Computed values

ZnO:V (P63mc, [V] = 1.2×10²¹ cm⁻³, 2.78% of Zn sites), without spin-orbit coupling, periodic arrangement of neutral dopant atoms, undoped bulk r2SCAN cell dimensions by r²SCAN (remark: not checked against measurements) => scattering potential of the dopant for conduction electrons (product of cell volume and r.m.s. matrix element, wave vector change 0.60 Å⁻¹, 1.05 eV from the band edge) 24 eV Å³
additional molybdenum atom in the amorphous Na2Si2O5 matrix, defect charge +3, energetically preferred site of each cell, arithmetic mean over cells by r²SCAN (remark: a learned potential made the glass) => Bader charge on the Mo atom 1.93 e, net magnetic moment (spin) 3 μB
m-hafnium oxide, tungsten substitutional on hafnium paired with a barium substitutional on hafnium, spin-1 center in the -2 charge state, symmetry close to C1 by DD-PBE0 on HSE06 geometries => total spin-up minus spin-down population of the Ba atoms 0.00 electrons, total spin-up minus spin-down population of the Hf atoms 0.08 electrons, total spin-up minus spin-down population of the O atoms 0.46 electrons, total spin-up minus spin-down population of the W atoms 1.46 electrons
exchange reaction TiH2F2(g) + AlH3(g) → TiH3F(g) + AlH2F(g) by ωB97X-D3(BJ) => Ti–F bond distance (reacting bond, first reactant) 1.74 Å, Mayer bond order (MBO) of the reactive Ti–F bond in the first reactant 0.98, Ti partial charge in the first reactant (Hirshfeld scheme) 0.68 e, Al–H bond length (reacting bond, second reactant) 1.59 Å, Mayer bond order of the reacting Al-H bond in the second reactant 0.95, Hirshfeld charge on Al in the second reactant 0.49 e
bare Ta(110), C atom (in C2H5N; bonded to 2 H and N, and to 2 Ta of the surface) of reacted SiMe2(NMe2)2 (split into C4H12NSi (on Ta), C2H5N (on Ta) and H (on Ta)), coverage 0.81 per nm² by RPBE ΔSCF on r²SCAN+rVV10 geometries (remark: its lab check passed, but had no case like this; other products may be lower) => C 1s binding energy (referenced to the Fermi level, calibrated to one measured line) 284.85 eV
amorphous Ga-Zn-O with Ga:Zn = 5:1, Zn atom (bonded to 4 O; 2.93 Å from the defect) at an O vacancy holding two H (charge 0; as two H on metals; the missing O was bonded to 3 Ga; nearest metals Ga at 1.8 Å, Ga at 2.1 Å, Ga at 2.2 Å, Ga at 3.1 Å and Zn at 3.4 Å) by HSE06 on r²SCAN geometries (remark: such values missed their lab check; a learned potential made the glass) => C_Q (e²qQ/h) of ⁶⁷Zn -17.9 MHz
amorphous oxide with a metal composition of In:Ga:Zn = 4:1:1, In atom (bonded to 5 O; 3.15 Å from the defect) at interstitial H (charge -1; as H on metal; nearest metals Ga at 1.6 Å, In at 2.8 Å, In at 3.1 Å, In at 3.3 Å and Ga at 3.3 Å) by HSE06 on r²SCAN geometries (remark: such values missed their lab check, which had only other elements; a learned potential made the glass; usually not the lowest form at this charge; the sign means little, as η is near 1) => ¹¹⁵In quadrupole coupling C_Q (eQV_zz/h) -183 MHz
the reaction RuCl2(CO)3* → RuCl2(CO)2* + CO* on Ru/Si-terminated CsCl-type RuSi(110) precovered with 5.1 Cl per nm², 0.97 nm² cell by harmonic transition-state theory on RPBE//rev-vdW-DF2 (remark: the surface itself rearranges; an adsorbed state may be short-lived; the saddle has no imaginary mode on a rigid slab; the layer rearranges into a higher form than its reference, and a lower one may exist; may be too fast, as any rise to the separated fragments isn't counted; the reactant is unbound in this method, so this means little) => log10 of the forward rate constant in s⁻¹ at 200 °C 5.9, log10 of the forward rate constant in s⁻¹ at 300 °C 7.0, log10 of the forward rate constant in s⁻¹ at 400 °C 7.8
the aqueous cleavage of the Si-F bond of Si(OH)3-F by OH⁻, 6 further explicit waters, etchant at 1 mol/L, an alternative to the lowest path found, associative path by r²SCAN-D4/SMD//B3LYP-D4 (remark: this method missed its lab check) => largest free energy barrier at 25 °C measured from the reactants or any preceding minimum 54.9 kJ/mol
hydroxylated monoclinic ZrO2(-111), with 2.3 terminal OH, 2.3 bridging OH and 2.3 H2O per nm², Zn atom (in C2H5Zn; bonded to C, and to 3 O of the surface) of the adsorbed product of the step O-H* + ZnEt2 → O-ZnEt* + C2H6, coverage 0.75 per nm² by HSE06 ΔSCF on r²SCAN+rVV10 geometries (remark: its lab check passed, but had no case like this; its calibration, in a metal, may not carry over; the product may have lower forms) => Zn 2p3/2 BE (vs. E_vac of the adsorbate-free surface, one-point calibration to experiment) 1026.19 eV
bare GaN(10-10), ordered monolayer of the carboxylic acid C7H6O2 (R-COOH → RCOO* + H*, R = phenyl, H* on a surface anion), 2.43 molecules per nm², 2 per cell by BEEF-vdW on rev-vdW-DF2 geometries (remark: this kind of calculation missed its lab check; such changes were mostly too negative) => surface-dipole contribution to the work function change on coating (vacuum-level step, no band bending) -1.25 eV
carbon (C) (No. 227), sulfur at a substitutional site paired with sulfur at a substitutional site, lowest-energy structure taken separately for each charge by r²SCAN => P_min (q = 0), lowest principal value of the elastic dipole tensor P_ij (P > 0 for expansion) 30.9 eV, intermediate eigenvalue of the elastic dipole tensor in charge state 0 (positive for lattice expansion) 30.9 eV, largest principal value of the elastic dipole tensor in charge state 0 (positive for lattice expansion) 73.2 eV
N solute at the Σ9 (114)[1-10] STGB in fcc Rh, interstitial solute, 0.82×10¹⁴ atoms/cm² by PBEsol + Landauer transport (remark: the same calculation in r2SCAN missed its lab check on pure metals' clean boundaries; may not be converged) => additional specific resistance due to the solute 0.050 fΩ m², AR 0.469 fΩ m², 1 − T̄ (T̄ = mean electron transmission probability) 52.5 %, Landauer G/A 1.119 ×10¹⁵ S/m²
oxygen-vacancy–nitrogen complex near the amorphous HfO2/amorphous SiO2 interface (model no. 2), depth in a-HfO2 = 1.0 Å, relative to interface 1 by HISS (remark: one site in one model; not checked against measurements) => binding energy of N relative to a free N atom (positive if bound), charge state +1 before and after binding 3.33 eV, binding energy of N relative to a free N atom (positive if bound), charge state 0 before and after binding 5.96 eV, binding energy with respect to atomic N (positive = exothermic binding) at E_F = E_C of amorphous HfO2 9.61 eV
cubic Y2O3 (Ia-3), Ca on Y's site next to Ca on Y's site, in its lowest form at each charge by HSE06 (remark: not checked against measurements) => V_rel (q = 0) 8.0 Å³, biaxial strain coefficient of the defect formation energy ((001) plane, tensile positive), lowest value over all orientations, charge state 0 -190 meV/%, maximum dE_f/dε over defect orientations for biaxial tensile strain in the (001) plane, charge state 0 -15 meV/%, dE_f/dε for uniaxial stress ∥ [110] (ε > 0 in tension, q = 0, min. over orientations) -88 meV/%, maximum ∂E_form/∂ε over orientations, uniaxial tension along [110] with lateral relaxation, charge state 0 25 meV/%
ZB Al0.67Sc0.33N:Zn,O (2.08% of cations replaced by Zn, 2.08% of anions by O), zero stress, one Al31Sc16ZnN47O special quasirandom structure (SQS) by r²SCAN+rVV10 => average QTAIM atomic charge of Al 2.48 e, average QTAIM atomic charge of Sc 1.87 e, average QTAIM atomic charge of Zn 1.05 e, average QTAIM atomic charge of N -2.26 e, average QTAIM atomic charge of O -1.51 e
BN (F-43m), B on N's site, charge +1, spin 1/2, about Cs symmetry, nucleus: N with 4 B at 1.55 to 1.57 Å, 2.54 Å from the atom with the most spin, mean of 2 alike by r²SCAN on HSE06 geometries (remark: the ground state is unsure) => ¹⁴N nuclear quadrupole coupling constant 0.23 MHz, atomic spin population (Voronoi partitioning) 0.042 electrons
bare Ge(100) p(2×2) surface with tilted dimers, F atom (bonded to C; one of 3 alike) of intact adsorbed CF3COOH, θ = 0.78 nm⁻² by PBEsol ΔSCF on r²SCAN+rVV10 geometries => F 1s BE (vs. E_vac of the adsorbate-free surface, one-point calibration to experiment) 692.31 eV
Si(100)-(2×1), with one H on each dimer atom, after 6.8 exchanges per nm² of H for F, one impact of a neutral 25 eV Ar atom, incident along the normal, aimed at a point 0.1 Å from the highest Si atom, on a line that passes 0.59 Å from F 1.5 Å above the top and 0.10 Å from Si at the top, slab at 0 K by r²SCAN molecular dynamics (remark: one trajectory, not a mean) => maximum depth d_max of Ar below the topmost host atom (negative above it) -0.94 Å, projectile–F distance of closest approach 1.59 Å, projectile–Si distance of closest approach 2.21 Å, highest single-atom silicon recoil energy in the target 7.10 eV, highest single-atom fluorine recoil energy in the target 14.47 eV
amorphous In-Zn-O with In:Zn = 1:1, O atom (bonded to 2 In and 2 Zn; 3.98 Å from the defect) at interstitial H (charge -1; as H on metal; nearest metals In at 1.9 Å, In at 2.0 Å, In at 2.6 Å, In at 3.2 Å and In at 3.5 Å) by r²SCAN (remark: not checked against measurements; a learned potential made the glass; usually not the lowest form at this charge; without the cell's charged background, about 0.2 eV higher per unit of positive charge; with the core hole its sign may differ) => initial-state O 1s core-level binding energy shift relative to the O average in the defect-free film 0.15 eV, O 1s binding energy shift in the initial-state approximation, relative to the same atom without the defect -0.01 eV
α-cristobalite SiO2(101) with 4.9 single silanols per nm², reaction O-Fe(iPr-amd)* + H2 → O-FeH* + HiPr-amd (co-reactant's ligand exchange; following O-H* + Fe(iPr-amd)2 → O-Fe(iPr-amd)* + HiPr-amd; the grafted Fe is bonded to one O and one OH of the surface; iPr-amd = N,N'-diisopropylacetamidinato), 1.63 nm² cell by transition-state theory on RPBE//r²SCAN+rVV10 (remark: r2SCAN+rVV10 missed its lab check on barriers; a lower path may exist) => log10 r (r in s⁻¹ per free site), from the gas phase at 1 Torr and 100 °C -3.3, log10 r (r in s⁻¹ per free site), from the gas phase at 1 Torr and 200 °C -1.8, log10 r (r in s⁻¹ per free site), from the gas phase at 1 Torr and 300 °C -0.8, log10 r (r in s⁻¹ per free site), from the gas phase at 1 Torr and 400 °C -0.1
zinc oxide (ZnO), zinc vacancy paired with an indium substitutional on zinc, net magnetization 1 μB (q = 0), 0 μB (q = -1) by DD-r²SCAN (remark: the carrier changes its orbital on the way; from an extrapolated curve; such barriers missed their lab check, and real ones can be far lower) => E_b,p (classical, CC diagram, q = -1 before capture) 0.10 eV
adsorbate-free Cu (111) facet, C atom (bonded to H, 2 C and Zr; one of 5 alike) of intact adsorbed ZrCp(NMe2)3, θ = 0.67 nm⁻² by PBEsol ΔSCF on r²SCAN+rVV10 geometries (remark: its lab check passed, but had no case like this; a charge-transfer final state, so the main line may lie higher) => C 1s binding energy (referenced to the Fermi level, calibrated to one measured line) 285.24 eV
β-Si3N4(0001) with 6.0 NH2 and 6.0 NH per nm², etch step (*N)2(*NH)Si(OCH3) + HF(g) → (*N)2(*NH)SiF + CH3OH(g) (HF replacing OCH3), 1.50 nm² cell by r²SCAN+rVV10 (remark: not checked against measurements) => E_ads of the reactant (negative if bound) -0.86 eV
near-interface C vacancy at nitrided SiO2 on the polar faces of 4H-SiC, 5.8 Å into the 4H-SiC from interface 2, the C face, (000-1), of 4H-SiC against nitrided SiO2, at a site bonded to 4 Si by HSE06 (remark: one site in one model; a metastable level; this method missed its lab check) => (-1/-2) charge transition level above the VBM of amorphous SiO2 5.09 eV, trap depth below the conduction band of amorphous SiO2, -1/-2 transition 2.38 eV
reaction Al(dmap)I2* → AlI2* + dmap* on Al/Cu-terminated η2-CuAl(001) (axes b < c < a), dmap: 1-dimethylamino-2-propoxide by rev-vdW-DF2 (remark: this method puts whole depositions too far uphill) => ΔE_rxn (species adsorbed separately) 0.37 eV
AlAs:Si (F-43m, N_Si = 6.8×10²⁰ cm⁻³, 3.12% of Al sites), without spin-orbit coupling, periodic arrangement of neutral dopant atoms, undoped bulk r2SCAN cell dimensions by r²SCAN (remark: not checked against measurements) => host-core-aligned shift of the valence band maximum (VBM) with doping -0.031 eV, unfolded weight at the valence band edge E_v 99 %, VBM weight on Si 0.3 %, shift of the conduction band minimum on doping, referenced to the host atomic cores -0.057 eV, unfolded weight at the conduction band edge E_c 98 %, Si character of the CBM 4.6 %
rutile germanium dioxide (No. 136), technetium substitutional on germanium, charge -1, spin 1, about D2h symmetry, nucleus: O with 2 Ge at 1.84 Å and 1 Tc at 2.00 Å, 2.0 Å from the atom with the most spin, mean of 2 alike by r²SCAN on HSE06 geometries (remark: in a test radical the isotropic part was over 25% off the all-electron value) => isotropic ¹⁷O HFCC -0.27 MHz, anisotropic ¹⁷O hyperfine coupling constant b (A∥ = a + 2b) -2.88 MHz
amorphous In-Zn-O with In:Zn = 2:1, In atom (bonded to 5 O; 3.16 Å from the defect) at interstitial H (charge -1; as H on metal; nearest metals In at 1.8 Å, In at 1.8 Å, In at 3.2 Å, In at 3.5 Å and In at 3.6 Å) by HSE06 on r²SCAN geometries (remark: such values missed their lab check, which had only other elements; a learned potential made the glass; usually not the lowest form at this charge; includes a lasting rearrangement of the glass) => ¹¹⁵In quadrupole coupling C_Q (eQV_zz/h) -226 MHz
rutile magnesium fluoride (No. 136), rhodium substitutional on magnesium by HSE06 => PL band width W(300 K) for electron capture by the +1 state 1.01 eV
2H-stacked WS2 (P63/mmc) in which fluorine substitutes for 1% of the sulfur atoms (impurity density 3.7×10²⁰ cm⁻³), bulk van der Waals crystal, ordered neutral dopants, lattice fixed at undoped-host r2SCAN+rVV10 values, m (Cs) site, without spin-orbit coupling by r²SCAN on r²SCAN+rVV10 geometries (remark: not checked against measurements) => computed E_C − E_V of the undoped host 1.149 eV
oxygen interstitial in a-InGaZnO4 by HISS (remark: a learned potential made the glass; not checked against measurements; it may sooner change its charge at most sites; a lower hop is often missed) => standard deviation over sites of the lowest single-hop barrier (charge 0, the O-O bond passes to another pair of O) 0.24 eV